Computed values

At the mBEEF level, a (010)-oriented surface of scandium(III) selenide (P2_1/m, No. 11) (slab thickness = 5.7 Å) (remark: doubtful: it includes the strain energy of another functional's geometry) shows an E_surf of 0.75 J/m².

According to PBEsol, a (110) film of Al4 Co1 Cu1 Ru2 (thickness: approx. 8 Å) has a calculated VBM–CBM gap of 0.00 eV.

At the r2SCAN level, Li6P2Te3Se5 (P1) shows a ⟨ε∞⟩ of 5.192 and a mean long-wavelength refractive index of 2.279.

At the PBEsol level, the (010) surface of MoNiSi (Pnma) (9.0 Å film) shows a vacuum work function of 4.75 eV.